Computed values

We ran r2SCAN+rVV10 on t-phase HfO₂ (space group P42/nmc) (clamped to the polar phase's (111) plane at -3% biaxial strain, in its own lowest orientation) (remark: the tetragonal cell is distorted, and is tetragonal only on average) and found that its effective coordination number of hafnium is 6.1, its average length of bonds to Hf is 2.111 Å, its effective coordination number of oxygen is 3.1 and its average length of bonds to O is 2.115 Å.
We ran r2SCAN+rVV10 on non-polar orthorhombic (Pbcn) HfO2 with N on 9.38% of the anion sites and compensating vacancies on 4.69% of the O sites (stress-free, Hf32O55N6 cell) and found that its effective coordination number of hafnium is 5.6, its average length of bonds to Hf is 2.080 Å, its effective coordination number of oxygen is 2.9, its average length of bonds to O is 2.083 Å, its effective coordination number of nitrogen is 3.1 and its average length of bonds to N is 2.060 Å.
We ran r2SCAN+rVV10 on t-phase (P42/nmc) Hf₀.₅Zr₀.₅O₂ with an uncompensated O-vacancy concentration of 1.56% of O sites (clamped to the polar phase's (111) plane at +2% biaxial strain, in its own lowest orientation, one quasi-random Hf16Zr16O63 cell) (remark: the tetragonal cell is distorted, and is tetragonal only on average) and found that its effective coordination number of hafnium is 6.4, its average length of bonds to Hf is 2.126 Å, its effective coordination number of zirconium is 6.2, its average length of bonds to Zr is 2.138 Å, its effective coordination number of oxygen is 3.2 and its average length of bonds to O is 2.133 Å.
We ran r2SCAN+rVV10 on Ruddlesden-Popper Sr3Hf2O7 ((001) film at 0% biaxial strain, space group Cmc21) (remark: not checked against measurements) and found that its Hf effective coordination number is 6, its maximum atomic displacement of Hf relative to its ideal position is 0.07 Å and its maximum atomic displacement of O relative to its ideal position is 0.41 Å.
When perovskite-type SrHfO₃ incorporating 1 Ga on the Hf sublattice and 1 H in the interstices per 8 formula units (lowest arrangement found, stress-free, space group P1) is calculated with r2SCAN+rVV10 (remark: not checked against measurements), the Hf effective coordination number is 6, the maximum atomic displacement of Hf relative to its ideal position is 0.10 Å, the mean Ga–X distance (X = bonded atom) is 2.004 Å, the smallest nearest-neighbor distance around Ga is 1.902 Å, the Ga effective coordination number is 5.6 and the maximum atomic displacement of Ga relative to its ideal position is 0.18 Å.
We ran r2SCAN+rVV10 on Sr₂HfO₄ (Ruddlesden-Popper) ((001) film at 0% biaxial strain, space group P42/ncm) (remark: not checked against measurements) and found that its Hf effective coordination number is 6, its maximum atomic displacement of Hf relative to its ideal position is 0.00 Å and its maximum atomic displacement of O relative to its ideal position is 0.38 Å.
We ran r2SCAN+rVV10 on tetragonal (P42/nmc) Hf0.5Zr0.5O2 (clamped to the polar phase's (001) plane at -3% biaxial strain, in its own lowest orientation, one quasi-random Hf16Zr16O64 cell) and found that its effective coordination number of hafnium is 6.5, its average length of bonds to Hf is 2.123 Å, its effective coordination number of zirconium is 6.6, its average length of bonds to Zr is 2.136 Å, its effective coordination number of oxygen is 3.3 and its average length of bonds to O is 2.130 Å.
When rutile TiO2 with 1 Hf for Ti in 8 formula units (stress-free, space group C2/m) is calculated with r2SCAN+rVV10 (remark: not checked against measurements), the Hf effective coordination number is 6, the maximum atomic displacement of Hf relative to its ideal position is 0.00 Å and the maximum atomic displacement of O relative to its ideal position is 0.11 Å.
We ran r2SCAN+rVV10 on perovskite SrTiO₃ with 1 Ti replaced by Hf in a supercell of 4 formula units ((001) film at +1% biaxial strain, space group P1) (remark: not checked against measurements; for one orientation of the dopants) and found that its Hf effective coordination number is 6, its maximum atomic displacement of Hf relative to its ideal position is 0.05 Å, its mean Ti–X distance (X = bonded atom) is 1.949 Å, its smallest nearest-neighbor distance around Ti is 1.875 Å, its Ti effective coordination number is 5.6 and its maximum atomic displacement of Ti relative to its ideal position is 0.16 Å.
When t-phase (P42/nmc) Hf₀.₇₅Zr₀.₂₅O₂ with an uncompensated O-vacancy concentration of 1.56% of O sites (stress-free, one quasi-random Hf24Zr8O63 cell) is calculated with r2SCAN+rVV10, the effective coordination number of hafnium is 6.6, the average length of bonds to Hf is 2.138 Å, the effective coordination number of zirconium is 6.5, the average length of bonds to Zr is 2.158 Å, the effective coordination number of oxygen is 3.3 and the average length of bonds to O is 2.143 Å.
When monoclinic Hf₀.₂₅Zr₀.₇₅O₂ (P21/c) with uncompensated O vacancies on 4.69% of O sites (stress-free, one quasi-random Zr24Hf8O61 cell) is calculated with r2SCAN+rVV10, the effective coordination number of hafnium is 6.8, the average length of bonds to Hf is 2.130 Å, the effective coordination number of zirconium is 6.3, the average length of bonds to Zr is 2.136 Å, the effective coordination number of oxygen is 3.4 and the average length of bonds to O is 2.135 Å.
We ran r2SCAN+rVV10 on monoclinic Hf₀.₇₅Zr₀.₂₅O₂ (P21/c) with uncompensated O vacancies on 3.12% of O sites (stress-free, one quasi-random Hf24Zr8O62 cell) and found that its effective coordination number of hafnium is 6.7, its average length of bonds to Hf is 2.127 Å, its effective coordination number of zirconium is 6.0, its average length of bonds to Zr is 2.135 Å, its effective coordination number of oxygen is 3.4 and its average length of bonds to O is 2.129 Å.
We ran r2SCAN+rVV10 on perovskite SrTiO₃ with 2 Ti replaced by Hf in a supercell of 8 formula units (one quasi-random cell, stress-free, space group Cc) (remark: not checked against measurements; functionals give different space groups) and found that its Hf effective coordination number is 6, its maximum atomic displacement of Hf relative to its ideal position is 0.02 Å, its mean Ti–X distance (X = bonded atom) is 1.950 Å, its smallest nearest-neighbor distance around Ti is 1.847 Å, its Ti effective coordination number is 5.7 and its maximum atomic displacement of Ti relative to its ideal position is 0.14 Å.